{"compound": "an S vacancy near the interface of amorphous Al2O3 on monolayer MoS2", "system": "1.5 Å into the monolayer MoS2 from interface 2, at a site bonded to 3 Mo", "method": "TASK", "remark": "one site in one model; a nearby site is lower; a lower state of another sort isn't counted; a broken-symmetry spin state; the same calculation in HSE06 missed its lab check", "thermodynamic charge transition level ε(0/-1) relative to the valence band maximum of monolayer MoS2 [eV]": 1.49}
{"compound": "gaseous Ru(dmamp)2", "system": "dmamp: 1-dimethylamino-2-methyl-2-propoxo", "method": "PBE0-D3(BJ)", "Ru-L bond length (L bound through O) [Å]": 1.963, "Ru-L bond length (L bound through N) [Å]": 2.124, "q_IAO of the central Ru [e]": 0.74, "q(Ru) of the central atom from Bader analysis [e]": 1.04}